Computed values

compound & space group & case & functional & remark & result \\
\hline
α-quartz SiO2 & P3221 & F on O's site, charge -1 & r²SCAN & such values missed their lab check & O 1s E$_{B}$(defective) − E$_{B}$(pristine) in the initial-state picture for an atom 3.2 Å from the defect centre -1.02 eV; O 1s E$_{B}$(defective) − E$_{B}$(pristine) in the initial-state picture for an atom 3.3 Å from the defect centre -1.08 eV; O 1s E$_{B}$(defective) − E$_{B}$(pristine) in the initial-state picture for an atom 3.5 Å from the defect centre -0.85 eV \\
monoclinic hafnium(IV) oxide & P2$_{1}$/c & defect pair of interstitial hydrogen and interstitial hydrogen, defect charge of 0 & r²SCAN & such values missed their lab check & oxygen 1s initial-state core-level shift (CLS) in binding energy with respect to the pristine crystal, for the one atom with the lower value among 2 inequivalent types 2.1 Å from the center of the defect -0.05 eV; initial-state ΔE$_{B}$(O 1s) w.r.t. perfect crystal (one atom at r = 2.1 Å from defect center, higher-valued of 2 site types at this r) 0.04 eV; initial-state O 1s core-level binding energy shift relative to the pristine crystal, averaged over 2 atoms at 2.2 Å from the defect center (lower value of 2 inequivalent site types at that distance) -0.08 eV; initial-state ΔE$_{B}$(O 1s) w.r.t. perfect crystal (one atom at r = 2.2 Å from defect center, higher-valued of 2 site types at this r) 0.02 eV; O 1s E$_{B}$(defective) − E$_{B}$(pristine) in the initial-state picture for an atom 2.6 Å from the defect centre 0.00 eV; O 1s E$_{B}$(defective) − E$_{B}$(pristine) in the initial-state picture for an atom 3.0 Å from the defect centre 0.03 eV \\
monoclinic ordered Hf$_{0.5}$Zr$_{0.5}$O$_{2}$ & Pc & silver dopant on a hafnium site, polar orthorhombic phase, alternating Hf/Zr (001) layers, charge state -3 & r²SCAN & such values missed their lab check & O 1s E$_{B}$(defective) − E$_{B}$(pristine) in the initial-state picture for an atom 2.2 Å from the defect centre -0.78 eV; oxygen 1s initial-state core-level shift (CLS) in binding energy with respect to the pristine crystal, for the one atom with the lower value among 2 inequivalent types 2.3 Å from the center of the defect -0.85 eV; initial-state ΔE$_{B}$(O 1s) w.r.t. perfect crystal (one atom at r = 2.3 Å from defect center, higher-valued of 2 site types at this r) -0.74 eV; initial-state O 1s core-level binding energy shift relative to pristine bulk for an atom 2.5 Å from the defect center (3rd highest value among 3 inequivalent site types at that distance) -0.95 eV; initial-state ΔE$_{B}$(O 1s) w.r.t. perfect crystal (one atom at r = 2.5 Å from defect center, 2nd highest value of 3 site types at this r) -0.85 eV; initial-state ΔE$_{B}$(O 1s), defective minus perfect crystal, for a single atom 2.5 Å from the defect centre (highest signed value of 3 site types there) -0.74 eV \\
baddeleyite (zirconium(IV) oxide) & - & defect pair of a carbon dopant on an oxygen site and interstitial hydrogen, defect charge -1, O site with CN = 4, host d(O–Zr) = 2.15–2.27 Å & r²SCAN & such values missed their lab check & O 1s E$_{B}$(defective) − E$_{B}$(pristine) in the initial-state picture for an atom 3.4 Å from the defect centre -0.18 eV; O 1s E$_{B}$(defective) − E$_{B}$(pristine) in the initial-state picture for an atom 4.7 Å from the defect centre -0.25 eV \\